| Crystal | Space group | Theory | Isotropic aggregate VS [km s⁻¹] | ΘD (elastic) [K] |
|---|---|---|---|---|
| Hf6Mo2WPd3 | Cmmm, no. 65 | SevenNet-l3i5 (machine-learned potential) | 1.442 | 184.6 |